Q: What does hybrid DFT (HSE06) give for Sn on Zn's site next to a vacancy of Zn in wurtzite ZnO (P63mc) (charge +2, spin 1, about Cs symmetry, nucleus: O with 4 Zn at 1.95 to 1.99 Å, 3.0 Å from the atom with the most spin, mean of 2 alike)?
A: The PAW-sphere p spin population of the atom is 0.033 electrons.

Q: What does hybrid DFT (HSE06) give for Tc incorporated on the Ga sublattice in monoclinic Ga1 In1 O4 Zn1 (P2/m) (Ga and Zn ordered in rows, charge +2, spin 1, about Cs symmetry, nucleus: O with 1 Tc at 1.83 Å, 1 Ga at 2.01 Å and 1 Zn at 2.11 Å, 1.83 Å from the atom with the most spin, mean of 2 alike)?
A: The isotropic hyperfine interaction with the oxygen-17 nucleus is -4.15 MHz, the uniaxial hyperfine constant b of the oxygen-17 nucleus (A∥ = a + 2b) is -10.0 MHz, the ¹⁷O quadrupole coupling constant is 6.12 MHz, the asymmetry of the EFG tensor is 0.46, the integrated spin magnetization in the atom's Voronoi volume is 0.099 electrons and the s-orbital spin population in the atom's PAW sphere is 0.001 electrons.

Task: estimate the rev-vdW-DF2 result for Al(C2H5)2Cp adsorbed on Al/Rh-terminated RhAl(110).
Answer: d<sub>min</sub>(Al–Rh), adsorbate Al to surface Rh 2.50 Å, shortest Al-Al bond length at the adsorbate/surface interface 2.61 Å, d<sub>min</sub>(C–Rh), adsorbate C to surface Rh 2.25 Å, d<sub>min</sub>(C–Al), adsorbate C to surface Al 2.29 Å, r<sub>max</sub>(Al–C), adsorbate-internal bonds 2.27 Å and maximum C–C bond distance in the adsorbate 1.53 Å

Task: estimate the r2SCAN + Boltzmann transport with a constant mean free path result for hexagonal Hf1 Re2 (P6<sub>3</sub>/mmc) (r2SCAN-optimized geometry) (remark: this method missed its lab check; the bands' parts of the mean Hall coefficient nearly cancel, so unequal scattering could change even its sign).
Answer: 1/(e·abs(mean R<sub>H</sub>)) at 295 K 8.17 ×10²² cm⁻³ and Hall mobility at 295 K normalized to a 1 nm mean free path 0.632 cm² V⁻¹ s⁻¹

Task: estimate the r2SCAN+rVV10 result for pyridine adsorbed on Ge(100)-(2×1), with one OH and one H on each dimer, and every OH on the same side of the row (molecularly adsorbed at 0.78 per nm²) (remark: not checked against measurements).
Answer: adsorption energy (negative if bound) -0.69 eV

Task: estimate the DFT (r2SCAN) result for an O atom (bonded to 1 In and 2 Zn; to 1 In and 3 Zn without the defect; 3.45 Å from the defect) at interstitial H (charge -1; as H on metal; nearest metals Zn at 1.7 Å, In at 1.8 Å, In at 2.7 Å, Zn at 3.3 Å and In at 3.4 Å) in amorphous oxide with a metal composition of In:Ga:Zn = 1:3:6 (remark: such values missed their lab check; a learned potential made the glass; usually not the lowest form at this charge).
Answer: electric quadrupole coupling constant C_Q of the O-17 nucleus 4.75 MHz and asymmetry η<sub>Q</sub> of the quadrupole coupling tensor 0.50

Task: estimate the rev-vdW-DF2 result for an ordered monolayer of the sulfonic acid C4H10O3S (R-SO3H → RSO3* + H*, R = butyl, H* on a surface anion) on Al<sub>2</sub>O<sub>3</sub>(0001) (α phase, clean surface) (Γ = 5.11 molecules nm⁻², 1/cell) (remark: this kind of calculation missed its lab check; such tilts were far too large).
Answer: angle between the chain axis and the surface normal 37 °

Q: What does r2SCAN+rVV10 give for a substrate-free HfO<sub>2</sub> film 8 cation layers thick, cut parallel to the (100) plane of the tetragonal P42/nmc crystal (top and bottom surfaces each with 3 HF added per 37 Å², Miller indices of the 3.6 × 3.6 × 5.2 Å cell) (remark: not checked against measurements; it may have no barrier to the lower form; only metastable)?
A: The γ<sub>surf</sub> (mean of both faces, relative to the crystal and free HF at 0 K) is -0.73 J m⁻², the relative energy ΔE taking the bulk m-phase (P21/c) and isolated HF at 0 K as zero is -83.1 meV per cation and the energy relative to the most stable structure found for this film is 77 meV per cation.

Task: estimate the ωB97X-D3(BJ) result for gaseous BMeBr⁻ (singlet, anion of: bromo(methyl)boron).
Answer: r(B-C) 1.603 Å, r(B-Br) 2.153 Å and θ(Br–B–C) 102 °

Q: What does HSE06 on r2SCAN geometries give for cubic In1 P1 (F-43m) (constant hydrostatic P = −2 GPa, tension ∥ [111], other σ<sub>ij</sub> relaxed, σ and ε referenced to the state under P alone) (remark: on a coarse k-mesh that may miss the band edges)?
A: The bandgap at the r2SCAN peak stress is 0.31 eV.

Task: estimate the rev-vdW-DF2//r2SCAN+rVV10 result for the reaction N (adatom) + Si (top layer) → N (top layer) + Si (adatom) (an adatom's exchange into the top layer) on clean Si(001)-2×1 at an in-plane strain of +3.0% (surface supercell of 2.51 nm²) (remark: not checked against measurements; a bare dimer is flat rather than buckled in some state; its electronic state is in doubt; on this stretched face a flat dimer may be lower).
Answer: activation energy barrier (E<sub>a</sub>) 1.11 eV and E<sub>a</sub>,rev (from an intermediate) 0.72 eV

Q: What does PBE0-D3(BJ)//ωB97X-D3(BJ) give for the gas-phase dissociation RuCp(CO)2 → RuCp(CO) + CO (remark: not checked against measurements)?
A: The bond strength (BDE, 0 K) is 2.44 eV.

Q: What does rev-vdW-DF2 give for the reaction Co(iPr-amd)2* + H* → Co(iPr-amd)* + HiPr-amd* on Co(0001) (HiPr-amd: N,N'-diisopropylacetamidine, iPr-amd: N,N'-diisopropylacetamidinate) (remark: this method puts whole depositions too far uphill)?
A: The reaction energy with each species adsorbed separately is -0.19 eV.

Task: estimate the DFT (r2SCAN) result for ZrO<sub>2</sub>:(La,F) in the polar Pca2₁ phase, 12.5% cation-site La and 6.25% anion-site F (no applied stress, one SQS realization with cell contents Zr<sub>28</sub>La<sub>4</sub>O<sub>60</sub>F<sub>4</sub>).
Answer: mean static k value at fixed strain 26.4, static dielectric tensor component ε<sub>11</sub> at fixed strain, with 1 along the long axis a 22.6, κ along b (static, fixed strain) 27.5 and ε<sub>cc</sub>(0) at fixed strain, c being the polar axis 29.0

Q: What does ωB97M-V with measured sublimation enthalpies and rev-vdW-DF2's formation energy of the solid give for the reaction 3 IrCl(CO)3(g) + 13 SiH2I2(g) → Ir3Si5(s) + 13/2 SiI4(g) + 3/2 SiCl2(g) + 9 CO(g) + 13 H2(g) (remark: this method missed its lab check)?
A: The reaction enthalpy at 298 K is -2.25 eV.

Task: estimate the ωB97M-V//ωB97X-D3(BJ) result for gaseous InH (name: indium monohydride).
Answer: cation energy change on optimisation from the neutral molecule's geometry 0.00 eV and energy change of the anion on relaxation from the neutral geometry -0.01 eV